DFT results

crystal	symmetry	theory	remark	result
MgInVCl6	C2, #5	r2SCAN+U+rVV10	-	electron mass (at 6° from [101]) 1.1 m_e; electron mass (at 10° from [10−1]) 5.9 m_e; electron mass (along b) 7.8 m_e
C10H12Br4N2Pb	C2/m, #12	r2SCAN+rVV10	-	elastic constant (C46) -3.9 GPa
TiNiIrGa	F-43m, #216	r2SCAN	-	sizes of spin moments (with spin-orbit coupling, Ni) 0.73 μB
RbNiPaTe4	P21/m, #11	r2SCAN+rVV10	-	net spin moment (with spin-orbit coupling) 0.13 μB per formula unit
C14H14IN3O3S	P-1, #2	r2SCAN+rVV10	-	mean electron mass 39.00 electron masses
Ca2Ir2ZnGa3	Cm, #8	r2SCAN	-	plasma frequency 4.33 eV; rms Fermi velocity 5.41 ×10⁵ m/s; resistivity times mean free path 15.5 ×10⁻¹⁶ Ω m²; lowest plasma frequency 2.01 eV; highest plasma frequency 5.25 eV; resistivity times mean free path along best axis 10.1 ×10⁻¹⁶ Ω m²
Rb6Hg3F14	P3	r2SCAN	-	magnetisation 0.046 T
Y6Pd13Al4	Im-3m	r2SCAN	-	plasma frequency 2.91 eV; rms Fermi velocity 4.18 ×10⁵ m/s; resistivity times mean free path 26.2 ×10⁻¹⁶ Ω m²
ScHO	F-43m, #216	r2SCAN + SOC	-	r2SCAN gap with the coupling 3.36 eV
TiTa8W2	C2/m, #12	r2SCAN	-	net moment 0.00 μB per atom
Tm3Mg2Al2	Cmmm, #65	r2SCAN	-	electrons per atom (filled shells, Tm 5d) 2.4; band centre from the Fermi level (filled shells, Tm 5d) -1.41 eV; electrons per atom (filled shells, Al 3p) 2.4; band centre from the Fermi level (filled shells, Al 3p) -2.50 eV
C4H4O4N2	P21/c, #14	r2SCAN+rVV10	-	mean electron mass 2.80 electron masses
SrPt2GaGe	P4/nmm, #129	r2SCAN	metallic, and in good metals electrons carry most of the heat	bulk over shear modulus 5.21; longitudinal sound speed 3.59 km/s; transverse sound speed 1.40 km/s; mean sound speed 1.59 km/s; Debye temperature 175 K; minimum lattice thermal conductivity 0.49 W/(m K)
Heusler YPd2Sn	-	r2SCAN	-	mean Bader basin volume (Y) 14.0 Å³; mean Bader basin volume (Pd) 20.8 Å³; mean Bader basin volume (Sn) 21.3 Å³
Cr2Te2BrCl	Pmm2, #25	r2SCAN+rVV10	-	states at the Fermi level per eV per atom of its element (Cr 3d) 0.36; states at the Fermi level per eV per atom of its element (Te 5s) 0.039; states at the Fermi level per eV per atom of its element (Te 5p) 0.11; states at the Fermi level per eV per atom of its element (Br 4p) 0.042; states at the Fermi level per eV per atom of its element (Cl 3p) 0.036
SrNb2O6	P21/c	r2SCAN + SOC	-	valence spin splitting 0.00 meV; valence spin splitting coefficient α 0.00 eV Å; conduction spin splitting 0.00 meV; conduction spin splitting coefficient α 0.00 eV Å